Calculated properties

La9Ni5O19 (No. 123)
functional: r²SCAN
net magnetic moment μ: 0.0 μB/atom

InAsTe (No. 62)
functional: r²SCAN
calculated density: 5.51 g cm⁻³
energy above the convex hull of competing phases: 76 meV per atom
atomization energy per atom: 2.77 eV per atom
lab value: InAsTe (cubic): density 6.1 g/cm³ (calculated from lattice parameter, X-ray diffraction)

Pd7Se4 (No. 18)
functional: r²SCAN
rigidity modulus: 29 GPa
modulus of elasticity: 81 GPa

NaCu6O8 (No. 225)
functional: r²SCAN
calculated density: 4.81 g cm⁻³
energy above the convex hull of competing phases: 72 meV per atom
atomization energy per atom: 3.90 eV per atom
DOS at EF: 0.21 per eV per atom